Computed values

We ran r2SCAN on CoCu3Al6 (P3m1) (-1% uniaxial strain along [1-100]) and found that its volume per atom is 14.1 Å^3/atom. We ran PBE0 on BrCl3GaNa (Cm) (uniaxial [010] strain of -3.6%) and found that its calculated band gap Eg is 6.05 eV. We ran MACE-MPA-0 (machine-learned potential) on Cs2TaOBr5 (I4mm) and found that its lowest ω_opt(Γ) (< 0 if imaginary) is -30.60 cm⁻¹. We ran LDA on Cd8SSe5Te2 (F222) and found that its N(E) within ~0.4 eV of EF is 0.349 states/eV per atom. We ran PBEsol on Mn2WZn (P4/mmm) and found that its formation energy is 0.07 eV/atom. We ran LDA on K2PbSnGeS4 (Cm) and found that its calculated band gap Eg is 0.88 eV. We ran GAM on O3PbSi (Pm-3m) and found that its directionally averaged hole effective mass (harmonic mean) is 0.559 m₀. We ran r2SCAN on BaRb2Se4Si (I-42m) and found that its calculated minimum direct band gap is 2.882 eV. We ran LDA on C8H6BrN (P-1) and found that its directionally averaged hole effective mass (harmonic mean) is 3.078 m₀. We ran HSE12s on O5Ti4 (I4/m) (uniaxial [001] strain of +3%) and found that its volume per atom is 10.0 Å^3/atom. We ran r2SCAN on HgSc4Zr (P4/mmm) and found that its crystal density is 5.549 g/cm³, its average nearest-neighbor distance ⟨dNN⟩ is 3.118 Å, its unit-cell parameter a is 3.258 Å, its unit-cell edge length c is 13.29 Å and its mean distance between the mercury site and the 12 closest atoms is 3.107 Å. We ran HSE06 on Ag2AsKO4 (I222) and found that its effective mass of electrons is 0.35 m₀. We ran PET-MAD-S 1.6+D3(BJ) (machine-learned potential) on Se2Si (P-3m1) and found that its bulk modulus is 40 GPa. When CoNiSc2Zn2 (Pmma) is calculated with PET-OMat-S (machine-learned potential), the volume per atom is 15.1 Å^3/atom. When BrO6SrTl (P312) (lattice fixed to that of SrTlO6I) is calculated with PBEsol (remark: doubtful: two programs disagree under PBEsol), the directionally averaged hole effective mass (harmonic mean) is 5.474 m₀. When CuRu2Ti3 (P-3m1) is calculated with MACE-MPA-0 (machine-learned potential), the G_Hill is 52.71 GPa, the E_VRH is 144.1 GPa, the single-crystal elastic constant C11 is 261.2 GPa, the single-crystal elastic constant C12 is 156.4 GPa, the single-crystal elastic constant C13 is 129.2 GPa and the single-crystal elastic constant C33 is 275.6 GPa. We ran PBEsol on BaAg2IrF8 (P2/m) (+1.5% biaxial strain in the (100) plane) and found that its magnetic moment is 0.08 Bohr magnetons per atom. We ran HSEsol on GeMn8 (I4/mmm) (biaxial ε∥ = +0.8%, (001) plane) and found that its N(E) within ~0.2 eV of EF is 0.521 states/eV per atom, its ΔE vs. the undeformed cell is 1.582 meV per atom and its average in-plane stress (tensile positive) is 2.722 GPa. When KAl6 (Pm-3m) is calculated with r2SCAN, the bulk modulus is 32 GPa. When Pt2S6V (R-3) (ferromagnetic (0001) planes stacked antiferromagnetically) is calculated with r2SCAN, the magnetic moment is 0.00 Bohr magnetons per atom. When NbNi (Pmma) (+2.4% axial strain along [001] at fixed cross-section) is calculated with TM, the calculated band gap Eg is 0.00 eV. We ran r2SCAN+D3(BJ)-ATM on C20H12N4S4 (C2/c) and found that its calculated band gap Eg is 1.35 eV. We ran PBEsol+DMFT on Cu4NiS7Si2 (C2) (P = 3 GPa) and found that its maximum PM-phase persistent d-shell moment is 0.743 μ_B, its highest instantaneous on-site magnetic moment of the d electrons is 1.066 μ_B and its effective mass enhancement is 1.499. We ran r2SCAN on Bi2C2GaInO2 (P3m1) (lattice fixed to that of Y2InGaC2O2) and found that its Debye temperature (elastic) is 287.4 K.